[Boltzmann equation in PET-MAD, on a structure that the potential relaxed and DFT didn't] AgAuGaAlTe4 [I-4], temperature: 300: mean frequency-normalised phonon linewidth at 300 K from MLIP-based Boltzmann transport = 15.70 %
[Boltzmann equation in PET-MAD, on a structure that the potential relaxed and DFT didn't] Cs2Si2Te2Se3 [P2_13, cubic], temperature: 300: mean frequency-normalised phonon linewidth at 300 K from MLIP-based Boltzmann transport = 8.21 %
[Boltzmann equation in PET-MAD, on a structure that the potential relaxed and DFT didn't] K2ZnV2O7 [P4_2/mnm, tetragonal], temperature: 300: mean frequency-normalised phonon linewidth at 300 K from MLIP-based Boltzmann transport = 11.53 %
[Boltzmann equation in PET-MAD, on a structure that the potential relaxed and DFT didn't] MgCd2As2 [P4_2/nmc, tetragonal], temperature: 300: mean frequency-normalised phonon linewidth at 300 K from MLIP-based Boltzmann transport = 17.72 %
[Boltzmann equation in PET-MAD, on a structure that the potential relaxed and DFT didn't] Cs7Pb7BiO12 [R3, rhombohedral], temperature: 300: mean frequency-normalised phonon linewidth at 300 K from MLIP-based Boltzmann transport = 9.68 %
[Boltzmann equation in PET-MAD, on a structure that the potential relaxed and DFT didn't] Ca2LuBiGe2O9 [P21/c], temperature: 300: mean frequency-normalised phonon linewidth at 300 K from MLIP-based Boltzmann transport = 8.80 %
[Boltzmann equation in PET-MAD, on a structure that the potential relaxed and DFT didn't] NaTlZnSiTe4 [I222, orthorhombic], temperature: 300: mean frequency-normalised phonon linewidth at 300 K from MLIP-based Boltzmann transport = 17.57 %
[Boltzmann equation in PET-MAD, on a structure that the potential relaxed and DFT didn't] RbBr (rubidium bromide) [P6_3/mmc, hexagonal], temperature: 300: mean frequency-normalised phonon linewidth at 300 K from MLIP-based Boltzmann transport = 4.80 %
[Boltzmann equation in PET-MAD, on a structure that the potential relaxed and DFT didn't] PbTeO3 (lead(II) tellurite) [P4_1, tetragonal], temperature: 300: mean frequency-normalised phonon linewidth at 300 K from MLIP-based Boltzmann transport = 8.85 %
[Boltzmann equation in PET-MAD, on a structure that the potential relaxed and DFT didn't] ZnHF [Pmn2_1, orthorhombic], temperature: 300: mean frequency-normalised phonon linewidth at 300 K from MLIP-based Boltzmann transport = 12.70 %
[Boltzmann equation in PET-MAD, on a structure that the potential relaxed and DFT didn't] Tl5AlO4 [P2_1/c, monoclinic], temperature: 300: mean frequency-normalised phonon linewidth at 300 K from MLIP-based Boltzmann transport = 14.86 %
[Boltzmann equation in PET-OMat, on a structure that the potential relaxed and DFT didn't] Li3Mg5V2O7F3 [P4/mmm, tetragonal], temperature: 300: mean frequency-normalised phonon linewidth at 300 K from MLIP-based Boltzmann transport = 8.44 %
[Boltzmann equation in PET-MAD, on a structure that the potential relaxed and DFT didn't] TlCaI3 [R3c], temperature: 300: mean frequency-normalised phonon linewidth at 300 K from MLIP-based Boltzmann transport = 9.60 %
[Boltzmann equation in PET-MAD, on a structure that the potential relaxed and DFT didn't] LiInO2 (lithium indate) [I4_1/amd, tetragonal], temperature: 300: mean frequency-normalised phonon linewidth at 300 K from MLIP-based Boltzmann transport = 19.07 %
[Boltzmann equation in PET-MAD, on a structure that the potential relaxed and DFT didn't] ZnGe7As2 [I-4m2, tetragonal], temperature: 300: mean frequency-normalised phonon linewidth at 300 K from MLIP-based Boltzmann transport = 0.54 %, proportion of lattice thermal conductivity due to interband phonon tunnelling at 300 K (Boltzmann transport, machine-learned interatomic potential) = 1.05 %, four-phonon scattering rate normalized to the total rate for heat-carrying phonons at 300 K (BTE with MLP force constants) = 8.6 %, phonon MFP at 50% of cumulative κL at 300 K from the Boltzmann transport equation with an MLIP = 139.0 nm
[Boltzmann equation in PET-MAD, on a structure that the potential relaxed and DFT didn't] Sr3Cu2Sn2Se8 [Fdd2, orthorhombic], temperature: 300: mean frequency-normalised phonon linewidth at 300 K from MLIP-based Boltzmann transport = 8.67 %
[Boltzmann equation in PET-MAD, on a structure that the potential relaxed and DFT didn't] CsGaO2 [Pbca], temperature: 300: mean frequency-normalised phonon linewidth at 300 K from MLIP-based Boltzmann transport = 9.04 %
[Boltzmann equation in PET-MAD, on a structure that the potential relaxed and DFT didn't] Cs2Rb2Mg3Br4Cl6 [Cmce], temperature: 300: mean frequency-normalised phonon linewidth at 300 K from MLIP-based Boltzmann transport = 8.08 %
[Boltzmann equation in PET-MAD, on a structure that the potential relaxed and DFT didn't] K2MgTiO4 [Pca21], temperature: 300: mean frequency-normalised phonon linewidth at 300 K from MLIP-based Boltzmann transport = 9.20 %
[Boltzmann equation in PET-OMat, on a structure that the potential relaxed and DFT didn't] Rb6MnInO6 [P2_1, monoclinic], temperature: 300: mean frequency-normalised phonon linewidth at 300 K from MLIP-based Boltzmann transport = 7.41 %, proportion of lattice thermal conductivity due to interband phonon tunnelling at 300 K (Boltzmann transport, machine-learned interatomic potential) = 54.96 %, four-phonon scattering rate normalized to the total rate for heat-carrying phonons at 300 K (BTE with MLP force constants) = 18.2 %, phonon MFP at 50% of cumulative κL at 300 K from the Boltzmann transport equation with an MLIP = 3.6 nm
[Boltzmann equation in PET-MAD, on a structure that the potential relaxed and DFT didn't] Tl2SiTe4 [Pnma, orthorhombic], temperature: 300: mean frequency-normalised phonon linewidth at 300 K from MLIP-based Boltzmann transport = 8.61 %
[Boltzmann equation in PET-MAD, on a structure that the potential relaxed and DFT didn't] Rb3CuO2 [P4_12_12, tetragonal], temperature: 300: mean frequency-normalised phonon linewidth at 300 K from MLIP-based Boltzmann transport = 18.40 %